PBEsol on r2SCAN+rVV10 geometries gives a B1-MgO/B1-BeO (001) superlattice (2 and 1 cation planes in turn, stress-free, space group Cm, pseudocubic axes a ≤ b) (remark: this method missed its lab check; the rock-salt cell is probably only metastable; functionals give different forms of the rock-salt cell) an optical permittivity along a of 3.15, an optical permittivity along b of 3.15 and an optical permittivity along c of 3.19.
DFT-PBEsol predicts that (Bi, H) co-doped anatase TiO₂ (1 Bi_Ti + 1 H_i in 16 f.u.) (lowest arrangement found, stress-free, space group Pm, the ideal anatase cell's axes a ≤ b) (remark: the same calculation in PBEsol on the r2SCAN+rVV10 structure missed its lab check) has an optical permittivity along a of 6.71, an optical permittivity along b of 6.55 and an optical permittivity along c of 6.13.
DFT-PBEsol predicts that a (001)-oriented anatase TiO₂/SiO₂ superlattice (2 and 1 cation planes in turn, stress-free, space group C2/c, the ideal anatase cell's axes a ≤ b) (remark: the same calculation in PBEsol on the r2SCAN+rVV10 structure missed its lab check) has an optical permittivity along a of 5.50, an optical permittivity along b of 5.50 and an optical permittivity along c of 5.41.
PBEsol on r2SCAN+rVV10 geometries gives (Sb, N) co-doped anatase TiO₂ (1 Sb_Ti + 1 N_O in 16 f.u.) (lowest arrangement found, stress-free, space group Pm, the ideal anatase cell's axes a ≤ b) (remark: this method missed its lab check) an optical permittivity along a of 6.63, an optical permittivity along b of 6.78 and an optical permittivity along c of 6.27.
DFT-PBEsol predicts that Zn/La co-doped BaZrO₃ perovskite (1 Zn replacing Zr and 2 La replacing Ba per 8 f.u.) (lowest arrangement found, stress-free, space group P1, pseudocubic axes a ≤ b ≤ c) (remark: the same calculation in PBEsol on the r2SCAN+rVV10 structure missed its lab check) has an optical permittivity along a of 4.96, an optical permittivity along b of 5.02 and an optical permittivity along c of 4.99.
DFT-PBEsol gives perovskite-type SrHfO₃ in which 1 Sr are replaced by Bi and 1 Sr by K, per 8 formula units (lowest arrangement found, stress-free, space group Pm, pseudocubic axes a ≤ b ≤ c) (remark: the same calculation in PBEsol on the r2SCAN+rVV10 structure missed its lab check) an optical permittivity along a of 4.64, an optical permittivity along b of 4.65 and an optical permittivity along c of 4.65.